Computed values

transition-state theory on ωB97M-V//r2SCAN+rVV10 with a CCSD(T) cluster correction run on alpha-cristobalite SiO2 (101) surface, single silanol coverage 4.9 /nm², reaction O-Sn(NMe2)3* → O-SnH(NMe2)2* + MeN=CH2 (β-hydride elimination; following O-H* + Sn(NMe2)4 → O-Sn(NMe2)3* + HNMe2; the grafted Sn is bonded to one O of the surface), 1.63 nm² slab cell (remark: not checked against measurements) finished: log10 of the rate coefficient for crossing the barrier, in s⁻¹, at 100 °C = -18.0, log10 of the rate coefficient for crossing the barrier, in s⁻¹, at 200 °C = -11.4, log10 of the rate coefficient for crossing the barrier, in s⁻¹, at 300 °C = -7.1, log10 of the rate coefficient for crossing the barrier, in s⁻¹, at 400 °C = -4.1
r2SCAN on HSE06 geometries run on diamond cubic elemental silicon [Fd-3m], substitutional S, charge +1, spin 1/2, about C3v symmetry, nucleus: S with 4 Si at 2.42 to 2.46 Å, part of the defect, 2.45 Å from the atom with the most spin finished: ³³S nuclear quadrupole coupling constant = -0.43 MHz, Voronoi spin population of the atom = 0.036 electrons
r2SCAN+rVV10 run on Ni lattice-matched in-plane to an Cu(100) substrate, 1-monolayer film finished: work function = 4.90 eV, closest film–substrate contact to Cu, first film layer = 2.48 angstrom, average Bader charge of the first-layer atoms = -0.01 e, magnitude of the Hirshfeld spin moment per top-layer atom = 0.83 μ_B, Ed − EF of the surface layer = -1.62 eV
LAK on r2SCAN geometries run on a-InGaZnO4 model prepared by cooling at 270 K/ps, O atom (bonded to 1 In, 1 Ga and 2 Zn at 1.85 to 2.14 Å), quenched sample no. 2, free of defects (remark: such values missed their lab check; a learned potential made the glass) finished: nuclear quadrupole coupling constant C_Q of ¹⁷O = -3.36 MHz
HSE06 hybrid DFT run on Re on Pt's site in free-standing monolayer 1T-PtSe2 (remark: a charge is only barely stable) finished: equilibrium charge state at midgap = 0.00 e, highest stable charge state = 0.00 e, most negative thermodynamically stable charge = -1 e
HSE06 hybrid DFT run on interstitial H in amorphous In-Ga-Zn oxide (In:Ga:Zn = 1:1:4), Fermi level at the conduction band minimum, against ½H2 (remark: a learned potential made the glass; the activation energy is too high, to judge by measurements) finished: standard deviation over samples of the lowest formation energy plus long-range migration barrier, charge +1 = 0.11 eV
r2SCAN meta-GGA run on am-Ga2O3, Ga atom (bonded to 4 O; 2.99 Å from the defect) at an O vacancy (charge +2; the missing O was bonded to 3 Ga; nearest metals Ga at 2.6 Å, Ga at 2.8 Å, Ga at 2.8 Å, Ga at 3.0 Å and Ga at 3.2 Å) (remark: not checked against measurements; a learned potential made the glass; without the cell's charged background, about 0.2 eV higher per unit of positive charge; with the core hole its sign may differ) finished: Ga 1s binding energy shift in the initial-state approximation, relative to the Ga mean in the pristine film = 0.37 eV, defect-induced initial-state shift in the Ga 1s binding energy of the same atom = 0.17 eV
HSE06 ΔSCF on r2SCAN geometries run on wurtzite zinc(II) oxide [P63mc], Ir on the Zn site, charge +3, atom: O with 1 Ir at 1.88 Å and 3 Zn at 2.11 to 2.18 Å, 1.9 Å from the defect (remark: such values missed their lab check) finished: O 1s core-level shift (CLS) referenced to the ideal bulk crystal = 2.82 eV
ωB97M-V//PBE0-D3(BJ) run on gas-phase reaction Ru(acac)2(cod) + H2 → RuH(acac)(cod) + Hacac, acac: acetylacetonato, cod: 1,5-cyclooctadiene (remark: not checked against measurements) finished: reaction enthalpy at 298 K = 77.2 kJ mol⁻¹, Gibbs free energy of reaction at 298 K and 1 bar = 47 kJ mol⁻¹, Gibbs free energy of reaction at 500 K and 1 bar = 25 kJ mol⁻¹, Gibbs free energy of reaction at 700 K and 1 bar = 5 kJ mol⁻¹
LAK + Boltzmann transport with a constant relaxation time run on Ga2Ca [P63/mmc], r2SCAN lattice parameters and atomic positions (remark: the same calculation in r2SCAN missed its lab check on Hall coefficients for a constant mean free path; the mean Hall coefficient's sign depends on the scattering that is assumed) finished: low-field ordinary Hall constant at 295 K for a field applied along the a direction (positive if hole-like) = 56.9 ×10⁻¹⁰ m³/C, low-field ordinary Hall coeff. (295 K, B ∥ c, n-type negative) = 27.2 ×10⁻¹⁰ m³/C, directional mean of the ordinary Hall coefficient for ωcτ ≪ 1 at 295 K (RH < 0 for electrons) = 47.0 ×10⁻¹⁰ m³/C
r2SCAN meta-GGA run on a-InGaZnO (In:Ga:Zn = 1:1:2), Zn atom (neighbours O at 1.92, 1.93 and 1.96 Å; H at 1.70 Å; nearest metal Zn at 2.79 Å; 1.7 Å from the defect) at an O vacancy holding two H (charge +1; as two H on metals; the missing O was bonded to 1 Ga and 2 Zn; nearest metals Ga at 1.9 Å, Zn at 2.0 Å, Zn at 2.2 Å, Zn at 3.2 Å and Ga at 3.3 Å) (remark: a learned potential made the glass; the structure isn't a minimum in HSE06; this form is never the stable one in HSE06) finished: l = 0 component of the spin population in the atom's PAW augmentation sphere = 0.000 electrons, on-site p spin magnetisation within the PAW radius = 0.028 electrons, d-orbital spin population in the atom's PAW sphere = 0.053 electrons
r2SCAN+rVV10 on rescaled rev-vdW-DF2 geometries run on one Pd atom filling a single Sc vacancy 0.2 Å beneath the Al/Sc-terminated (111) facet of Al3Sc (remark: the same calculation in rev-vdW-DF2 missed its lab check on pure metals) finished: formation energy of substitutional Pd on the Sc site (referenced to the elemental solids) = 0.62 eV, segregation energy ΔE_seg referenced to a like site 4.9 Å beneath the surface (negative values favour this site) = -0.82 eV
collision-limit rate theory on ωB97M-V//ωB97X-D3(BJ) run on homogeneous gas-phase protolytic reaction between CuCl and N2H4 producing Cu(NH2NH) and HCl (remark: this method missed its lab check on rates; no saddle was found, and the real rate may be far lower; the pair may be trapped as a complex) finished: base-10 logarithm of an upper bound on the probability of reaction per collision (100 °C, high-pressure limit) = -20.6, base-10 logarithm of an upper bound on the probability of reaction per collision (200 °C, high-pressure limit) = -16.2, base-10 logarithm of an upper bound on the probability of reaction per collision (300 °C, high-pressure limit) = -13.3, base-10 logarithm of an upper bound on the probability of reaction per collision (400 °C, high-pressure limit) = -11.2
RPBE//rev-vdW-DF2 run on the reaction SiCl3CH3* → SiCl2CH3* + Cl* on Si-terminated C54-TiSi2(111) finished: transition-state energy relative to the gas-phase reactant = 1.26 eV
ωB97M-V//r2SCAN+rVV10 run on hydroxylated monoclinic HfO2(-111), with 2.3 terminal OH and 2.3 bridging OH per nm², reaction O-H* + TaCl5 → O-TaCl4* + HCl (first ligand exchange), 1.31 nm² cell (remark: r2SCAN+rVV10 missed its lab check on barriers; other bonds change too; the saddle may be that of another motion) finished: energy barrier measured from the adsorbed state = 1.18 eV, apparent barrier referenced to separated reactants = -2.07 eV, reverse reaction barrier measured from an intermediate = 0.20 eV, overall reaction barrier, maximum energy rise from any state to a subsequent state, including product desorption = 1.81 eV
r2SCAN+rVV10 run on AlN:Zr with compensating cation vacancies, layered hexagonal with the layers fixed flat, cation-site fractions 6.25% Zr and 2.08% vacant, unstressed, disorder represented by a single Al44Zr3N48 quasirandom cell (remark: not checked against measurements) finished: a-axis length = 3.324 angstrom, unit-cell parameter c = 4.181 angstrom
HSE06 hybrid DFT run on beta-trisilicon tetranitride, C interstitial defect, total magnetic moment 1 μB for q = -3 and 0 μB for q = -4, metastable configuration at q = -3 (remark: one charge is never the lowest (negative U); the same atoms are lower as another defect; an unsure charge correction) finished: transition level (3-/4-) above Ev = 4.00 eV, transition level (3-/4-) below Ec = 1.77 eV
PBEsol on HSE06 geometries run on HfO2/SiO2 on Si(001) (model 2), Si dangling bond (backed by three Si) (charge -1; 0.4 Å into the Si from the Si/SiO2 interface at the channel's upper face; nearest its centre are Si at 0.0 Å, Si at 2.3 Å and Si at 2.4 Å) in a stack (remark: atoms' shifts narrowly missed their lab check; one small model of the interface) finished: defect-induced initial-state Si 2p core-level shift for one atom 0.0 Å from the defect center = -0.95 eV, defect-induced initial-state Si 2p core-level shift for one atom 2.3 Å from the defect center = -0.46 eV, defect-induced ΔEB(Si 2p) (initial state, one atom 2.4 Å from the defect center, lower of 2 distinct values there) = -0.49 eV, initial-state ΔBE(Si 2p) due to the defect (single atom, higher ΔBE of 2 site types 2.4 Å from defect center) = -0.39 eV, defect-induced initial-state O 1s core-level shift for one atom 3.0 Å from the defect center = -0.46 eV, defect-induced initial-state Si 2p core-level shift for one atom 3.7 Å from the defect center = -0.36 eV
r2SCAN meta-GGA run on an O vacancy with added NH near the interface of amorphous Al2O3 on amorphous InGaZnO4, 2.4 Å into the amorphous InGaZnO4 from interface 1 (remark: one site in one model; not checked against measurements) finished: NH binding energy (positive = bound) vs. the free radical, charge state +1 before and after = 3.79 eV, NH binding energy (positive = bound) vs. the free radical, charge state 0 before and after = 5.12 eV
transition-state theory on rev-vdW-DF2//r2SCAN+rVV10 run on H-capped GaP(001)-2×2, reaction Zn(CH3)2(g) + H* → ZnCH3* + CH4(g) (exchange with a surface group; the molecule's C atom bonds to the surface group's H atom, and the rest of the molecule stays on the surface) at a surface P atom, 1 H/dimer, cell area 1.18 nm² (remark: not checked against measurements) finished: log10 of the rate in s⁻¹ per unoccupied site for gas-phase reactant at 1 Torr crossing the barrier at 400 °C = -2.6, log10 of the rate in s⁻¹ per unoccupied site for gas-phase reactant at 1 Torr crossing the barrier at 550 °C = -1.8, log10 of the rate in s⁻¹ per unoccupied site for gas-phase reactant at 1 Torr crossing the barrier at 700 °C = -1.2, log10(k/s⁻¹) from the adsorbed state at 400 °C = 5.8, log10(k/s⁻¹) from the adsorbed state at 550 °C = 7.0, log10(k/s⁻¹) from the adsorbed state at 700 °C = 7.8
rev-vdW-DF2 run on SiMe3Cl adsorbed on bare cubic TaN(100), distorted, adsorbed without dissociation, 0.65/nm² (remark: the thin slab distorts; the surface is metastable, as it has a lower form; at best metastable, as a reacted form is lower in r2SCAN+rVV10) finished: shortest bond length between an Cl atom of the adsorbate and an Ta atom of the surface = 2.73 angstrom
RPBE on r2SCAN+rVV10 geometries run on one Cr atom on free-standing monolayer 1H-MoS2 with a vacancy of one Mo and three of its S neighbours (cut from the upper face) (remark: not checked against measurements; leaving the opening costs more) finished: energy barrier for penetration through the sheet from above, measured from the landing site = 0.09 eV, ΔE‡ for upward passage through the sheet, relative to the landing site on the lower face = 0.06 eV
r2SCAN+rVV10//rev-vdW-DF2 run on CHOH adsorbed on Al/Co-terminated CoAl(110) (remark: the same calculation in rev-vdW-DF2 missed its lab check; some starts fell apart, so it may be short-lived; the slab's lower magnetic state isn't used) finished: reaction energy to form it from the gases CH4, H2O and H2 = 1.36 eV
PBE0-D3(BJ)/SMD//B3LYP-D4 with 12 explicit outer waters run on aqueous ligand substitution [MoF5(H2O)]²⁻ + F⁻ → [MoF6]³⁻ + H2O (remark: the same calculation in ωB97M-V/SMD missed its lab check; the method's mean absolute error on like measurements is 2.2 log units) finished: log stability constant (log₁₀ K) at 25 °C = -1.9